Simulation summary

r²SCAN gives interstitial O at the coincidence interface of RuAl(110) with Si-terminated 3C-SiC(111) (one solute atom per 1.64 nm², matched at 13:20 surface cells, rotated by 16.1°, SiC strained by 0.8% and -1.3%) (remark: not checked against measurements; an idealized interface, with no sites tried inside the SiC; includes a transfer of charge that parted faces wouldn't have) an energy to move a solute from an interstitial site in bulk RuAl to the SiC fracture surface (negative if bound) of -3.01 eV.